PBE0-D3(BJ)//ωB97X-D3(BJ) gives the gas-phase dissociation SiMe(NHMe) → SiMe + NHMe (remark: not checked against measurements) a BDE(0 K) of 4.16 eV. ωB97M-V//ωB97X-D3(BJ) gives the gas-phase dissociation PMe2Ph → PMePh + CH3 (remark: not checked against measurements) a BDE(0 K) of 2.99 eV. PBE0-D3(BJ)//ωB97X-D3(BJ) predicts that the gas-phase dissociation InCl2(NC4H8) → InCl(NC4H8) + Cl (ligand: pyrrolidino) (remark: not checked against measurements) has a BDE(0 K) of 3.51 eV. ωB97M-V//ωB97X-D3(BJ) predicts that InH₃(PH₃)(g) dissociating to InH₃(g) and PH₃(g) (remark: not checked against measurements) has a BDE(0 K) of 0.36 eV. r2SCAN-D4//ωB97X-D3(BJ) predicts that the gas-phase dissociation Hf(NH2)(NMe2)2 → Hf(NH2)(NMe2) + NMe2 (remark: not checked against measurements) has a BDE(0 K) of 4.04 eV. ωB97M-V//ωB97X-D3(BJ) gives the gas-phase dissociation Hf(NHMe)(OMe)3 → Hf(OMe)3 + NHMe (remark: not checked against measurements) a BDE(0 K) of 4.18 eV. PBE0-D3(BJ)//ωB97X-D3(BJ) gives the gas-phase dissociation IrCp(SMe2) → IrCp + Me2S (remark: not checked against measurements; a ground state's spin is unsure) a BDE(0 K) of 2.20 eV. PBE0-D3(BJ)//ωB97X-D3(BJ) predicts that the gas-phase dissociation Fe(acac)2 → Fe(acac) + acac (acac: acetylacetonato) (remark: not checked against measurements; a ground state's spin is unsure) has a BDE(0 K) of 4.79 eV. ωB97M-V//ωB97X-D3(BJ) predicts that SiH₂(OH)₂(g) dissociating to SiH₂(OH)(g) and OH(g) (remark: not checked against measurements) has a BDE(0 K) of 5.62 eV. PBE0-D3(BJ)//ωB97X-D3(BJ) gives the reaction C₂F₅CH=CH₂(g) → CF₃CF₂CHCH(g) + H(g) (parent molecule: 3,3,4,4,4-pentafluoro-1-butene) (remark: not checked against measurements) a BDE(0 K) of 4.65 eV. r2SCAN-D4//ωB97X-D3(BJ) gives the gas-phase dissociation MoCp2(NH2)2 → MoCp2(NH2) + NH2 (remark: not checked against measurements) a BDE(0 K) of 2.01 eV. B2GP-PLYP-D3(BJ)//ωB97X-D3(BJ) gives the gas-phase dissociation Mo(CO)4(SMe2) → Mo(CO)4 + Me2S (remark: not checked against measurements) a BDE(0 K) of 1.62 eV. PBE0-D3(BJ)//ωB97X-D3(BJ) predicts that the gas-phase dissociation PMe2(NHMe) → PMe(NHMe) + CH3 (remark: not checked against measurements) has a BDE(0 K) of 2.84 eV. PBE0-D3(BJ)//ωB97X-D3(BJ) predicts that the reaction AsO₂Cl(g) → AsO₂(g) + Cl(g) (remark: not checked against measurements) has a BDE(0 K) of 2.61 eV. r2SCAN-D4//ωB97X-D3(BJ) gives the gas-phase dissociation CH2C≡CH → CHCCH + H (parent molecule: propargyl radical) (remark: not checked against measurements) a BDE(0 K) of 3.89 eV. ωB97M-V//ωB97X-D3(BJ) predicts that the gas-phase dissociation InH2(OH) → InH(OH) + H (remark: not checked against measurements) has a BDE(0 K) of 2.97 eV. CCSD(T)//ωB97X-D3(BJ) gives the reaction WClBr(g) → WBr(g) + Cl(g) (remark: not checked against measurements; a ground state's spin is unsure) a BDE(0 K) of 4.48 eV. PBE0-D3(BJ)//ωB97X-D3(BJ) gives the gas-phase dissociation GaMe2(NHtBu) → GaMe(NHtBu) + CH3 (remark: not checked against measurements) a BDE(0 K) of 3.13 eV. CCSD(T)//ωB97X-D3(BJ) predicts that the reaction CoF₂(g) → CoF(g) + F(g) (remark: not checked against measurements; a ground state's spin is unsure) has a BDE(0 K) of 5.54 eV. r2SCAN-D4//ωB97X-D3(BJ) predicts that the reaction CCl₂I₂(g) → CCl₂I(g) + I(g) (remark: not checked against measurements) has a BDE(0 K) of 1.38 eV. CCSD(T)//ωB97X-D3(BJ) predicts that the reaction VH₂(g) → VH(g) + H(g) (remark: not checked against measurements) has a BDE(0 K) of 2.54 eV. PBE0-D3(BJ)//ωB97X-D3(BJ) gives the gas-phase dissociation ZrCp(NMe2)2 → ZrCp(NMe2) + NMe2 (remark: not checked against measurements) a BDE(0 K) of 3.68 eV. PBE0-D3(BJ)//ωB97X-D3(BJ) gives the gas-phase dissociation AlH2Ph → AlH2 + Ph (remark: not checked against measurements) a BDE(0 K) of 3.80 eV. B2GP-PLYP-D3(BJ)//ωB97X-D3(BJ) predicts that the gas-phase dissociation Ta(NEt)Cl3 → TaCl3 + NEt (remark: not checked against measurements; a ground state's spin is unsure) has a BDE(0 K) of 6.49 eV. B2GP-PLYP-D3(BJ)//ωB97X-D3(BJ) predicts that the gas-phase dissociation ZrMeCl3 → ZrMeCl2 + Cl (remark: not checked against measurements) has a BDE(0 K) of 5.16 eV. ωB97M-V//ωB97X-D3(BJ) gives the gas-phase dissociation SiMeCl2 → SiCl2 + CH3 (remark: not checked against measurements) a BDE(0 K) of 1.90 eV. PBE0-D3(BJ)//ωB97X-D3(BJ) predicts that the gas-phase dissociation CuCl(PMe3) → Cu(PMe3) + Cl (remark: not checked against measurements) has a BDE(0 K) of 5.09 eV. PBE0-D3(BJ)//ωB97X-D3(BJ) gives the gas-phase dissociation SiMe3(O2CH) → SiMe3 + O2CH (remark: not checked against measurements) a BDE(0 K) of 5.09 eV. CCSD(T)//ωB97X-D3(BJ) predicts that IrI(CO)(g) dissociating to IrI(g) and CO(g) (remark: not checked against measurements; a ground state's spin is unsure) has a BDE(0 K) of 2.32 eV. r2SCAN-D4//ωB97X-D3(BJ) gives the gas-phase dissociation HfCl2(NMe2) → HfCl(NMe2) + Cl (remark: not checked against measurements; the spin-orbit correction may lower a closed shell slightly too much) a BDE(0 K) of 5.49 eV. PBE0-D3(BJ)//ωB97X-D3(BJ) predicts that the gas-phase dissociation HNiPr2 → NHiPr + iPr (parent molecule: diisopropylamine) (remark: not checked against measurements) has a BDE(0 K) of 3.23 eV. r2SCAN-D4//ωB97X-D3(BJ) predicts that the Si–Br bond in gas-phase SiBr (remark: not checked against measurements) has a BDE(0 K) of 3.84 eV.